First-principles data

ordered Ga₀.₅Al₀.₅P₀.₇₅Sb₀.₂₅ [Amm2] | DFT-r2SCAN (remark: doubtful) | electron band mass: 0.17 m_e
LaZnGa₂ [P4/mmm] | SevenNet-0 (machine-learned potential) | Voigt–Reuss–Hill shear modulus: 24.63 GPa | Hill Young's modulus EH: 64.84 GPa | second-order elastic constant C11: 77.27 GPa | second-order elastic constant C12: 47.33 GPa | second-order elastic constant C13: 48.76 GPa | second-order elastic constant C33: 87.18 GPa